First-principles data

perovskite (SrTiO₃)_4 containing 1 Sr-site La and 1 Ti-site Al, lowest arrangement found, (111) film at 0% biaxial strain, space group P1, pseudocubic axes a ≤ b ≤ c, single domain at 0 K and fixed strain by DFT (PBEsol) (remark: the same calculation in r2SCAN+rVV10 missed its lab check; functionals disagree on how polar it is; for one orientation of the dopants; seems to include a switch that may be irreversible; the cell is polar, so this may be a frozen ferroelectric's response; r2SCAN+rVV10 missed a lab check of how strain shifts anatase's soft mode; omits the quantum motion that keeps real SrTiO3 non-polar) -> through-thickness polarization induced by a 1 MV/cm field (polarity with the stronger response) 15.05 μC/cm², capacitive energy density at 1 MV/cm (E ⊥ film plane, softer bias direction) 5.51 J/cm³
perovskite SrTiO3, (110) film at -1% biaxial strain, space group Imm2, pseudocubic axes a ≤ b, single domain at 0 K and fixed strain by r²SCAN+rVV10 with PBEsol's Born charges and ε∞ (remark: this method missed its lab check; functionals disagree on whether it's polar; seems to include a switch that may be irreversible; the cell is polar, so this may be a frozen ferroelectric's response; r2SCAN+rVV10 missed a lab check of how strain shifts anatase's soft mode; omits the quantum motion that keeps real SrTiO3 non-polar) -> through-thickness polarization induced by a 1 MV/cm field (polarity with the stronger response) 28.50 μC/cm², capacitive energy density at 1 MV/cm (E ⊥ film plane, softer bias direction) 5.85 J/cm³